Calculated properties

* otherwise H-covered Ge(110), reaction In(CH3)3(g) → In(CH3)2* + CH3* (dissociative adsorption) at two bonded surface atoms (bare Ge and bare Ge), 1.36 nm² cell: RPBE//r2SCAN+rVV10 (remark: not checked against measurements) precursor-state adsorption energy before reaction (negative = bound) 0.14 eV, E(product) − E(separated reactants) -1.19 eV
* α-cristobalite SiO₂(101) at a hydroxyl coverage of 4.9 nm⁻² (one OH per silanol Si), reaction O-AlMeCl* + H → O-AlCl(CH2)* + H2 (hydrogen abstraction by a radical; following O-H* + AlMe2Cl → O-AlMeCl* + CH4; the grafted Al is bonded to one O and one OH of the surface), cell area 1.63 nm²: RPBE//r2SCAN+rVV10 (remark: not checked against measurements; no other adsorption site was searched) energy of adsorption of the unreacted species (exothermic taken as negative) 0.04 eV
* (2×1)-reconstructed Si(100) surface with each dimer atom capped by a single F, etch step CF3(g) → CF3 (on the site's neighbour Si), with none of the surface's bonds parted (the first reaction of CF3• near the Si-Si back bond of (*Si)2(*SiF)SiF), cell area 1.18 nm²: RPBE//r2SCAN+rVV10 (remark: not checked against measurements) adsorption energy of the pre-reaction complex (negative if exothermic) 0.22 eV, energy change on forming the product from the separated reactants 0.71 eV
* β-Si₃N₄(0001) slab with 6.0 NH₂ and 6.0 NH surface sites per nm², reaction N-Zr(C5H5)(NMe2)2* + N2H4 → N-Zr(C5H5)(NMe2)(NHNH2)* + HNMe2 (co-reactant's ligand exchange; following N-H* + ZrCp(NMe2)3 → N-Zr(C5H5)(NMe2)2* + HNMe2; the grafted Zr is bonded to one NH of the surface), cell area 1.50 nm²: rev-vdW-DF2//r2SCAN+rVV10 (remark: not checked against measurements) energy of adsorption of the unreacted species (exothermic taken as negative) -0.47 eV, reaction energy from separated reactants to separated products 0.01 eV, E(separated products) − E(separated reactants) at the best site found -0.48 eV, ΔE (separated reactants → adsorbed products, before desorption) -0.06 eV, E_des of the gas-phase product 0.07 eV